Calculated properties

Compound & Case & Method & Remark & Co 2p3/2 binding energy shift relative to the substrate peak [eV] \\
\hline
bare Co(0001) slab & surface Co atom (bonded to 9 Co, and to Cl of the adsorbate; 0.1 Å above the adsorbate-free surface's top heavy atom; one of 2 alike) beside the adsorbed product of the step BCl3 → BCl2* + Cl*, adsorbed at a surface density of 1.19 × 10¹⁴ per cm² & PBEsol ΔSCF on r2SCAN+rVV10 geometries & its lab check passed, but had no case like this; the product may have lower forms; about the mean of a spin-split line & -0.19 \\